According to r²SCAN+rVV10, Sr₂CeI₆ in C2/m has a formation energy of -1.76 eV/atom.
At the r2SCAN level, MgRhSi in Pnma shows a reflectance (450 nm) of 43 %, a reflectance (550 nm) of 53 %, a reflectance (633 nm) of 57 % and a reflectance (650 nm) of 58 %.
At the r²SCAN+rVV10 level, cesium hexachlororuthenate(IV) in Fm-3m shows a mean electron effective mass of 4.30 m_e.
According to r2SCAN, Sr₂Ca₆IrAu in Fm-3m has a field gradient Vzz (Au) of 0.00 ×10²¹ V/m².
At the r2SCAN level, Ti₄NbRh₃ in P4/mmm shows a colour CIELAB (L*) of 76, a colour CIELAB (a*) of 2, a colour CIELAB (b*) of 2 and a colour CIELAB (C*) of 3.
At the r2SCAN level, Ca₈MgPd₂ in C2/m (remark: elastically unstable) shows an elastic constant (C46) of 1.5 GPa.
At the r2SCAN level, Ba2Ni5Ge3 in Ibam shows a calculated band gap of 0.00 eV.
At the r²SCAN+U level, CeTa₂VO₈ in C2/m shows a volume of 12.8 Å³/atom.
At the r2SCAN level, Ta3Cu3N in Fd-3m shows a calculated band gap of 0.00 eV.
According to r2SCAN, NiRh₂Pt₉ in P4/mmm has an electrons per atom (filled shells, Ni 3d) of 8.7, a band centre from the Fermi level (filled shells, Ni 3d) of -2.10 eV, an electrons per atom (filled shells, Rh 4d) of 8.2, a band centre from the Fermi level (filled shells, Rh 4d) of -2.65 eV, an electrons per atom (filled shells, Pt 5d) of 8.9 and a band centre from the Fermi level (filled shells, Pt 5d) of -3.61 eV.
According to r2SCAN, SrCuZn₆ in P4/mmm has an interband ε2 (3 eV) of 4.0 and an interband ε2 (5 eV) of 3.4.
At the r2SCAN level, Zr₂Ti₃Ir in R-3m shows a volume of 18.3 Å³/atom.